Calculated properties

When Y2Mg [Cmcm] is calculated with r2SCAN meta-GGA, the single-crystal elastic constant C11 is 63.8 GPa, the single-crystal elastic constant C12 is 38.9 GPa, the single-crystal elastic constant C13 is 26.8 GPa, the single-crystal elastic constant C22 is 85.0 GPa, the single-crystal elastic constant C23 is 5.2 GPa and the single-crystal elastic constant C33 is 92.4 GPa. We ran r2SCAN meta-GGA on Rb4NpO5 [I4] and found that its E above hull is 7 meV atom⁻¹, its cohesive energy (E_coh) is 4.43 eV atom⁻¹, its density is 5.29 g/cm^3 and its formation energy per atom including spin-orbit coupling is -2.301 eV atom⁻¹. We ran r2SCAN meta-GGA on LaSc4Ga5 [P4/mmm] and found that its shear modulus μ is 36.3 GPa, its tensile modulus is 94.0 GPa, its Poisson coefficient is 0.30, its density is 5.51 g/cm^3, its bulk modulus (K) is 76.5 GPa and its universal anisotropy index A^U is 3.8. When Tl2HgMnBr6 [P-1] is calculated with r2SCAN+U+rVV10, the formation energy per atom is -0.89 eV atom⁻¹. When BaFe2In9 [P6/mmm] is calculated with r2SCAN meta-GGA, the shear modulus μ is 26.7 GPa, the tensile modulus is 67.7 GPa, the Poisson coefficient is 0.27, the density is 7.25 g/cm^3, the bulk modulus (K) is 47.8 GPa and the universal anisotropy index A^U is 0.28. We ran r2SCAN meta-GGA on MgPd6Sb2 [P-62m] and found that its unscreened Drude plasma frequency ħω_p is 4.23 eV, its minimum unscreened plasma energy over polarizations is 3.94 eV, its lowest plasmon energy is 17.50 eV, its localized surface plasmon resonance quality factor −ε1/ε2 at 633 nm is 0.53, its solar energy absorption of an opaque layer is 39 % and its visible light transmission (VLT) through a 10 nm film is 29 %. We ran r2SCAN meta-GGA on Na2YIO6 [P21/c] and found that its bandgap (r2SCAN, SOC not included) is 3.48 eV. When NiCr5S8 [P2/m] is calculated with r2SCAN meta-GGA, the site-resolved magnetic moment (Ni) is -1.19 μ_B.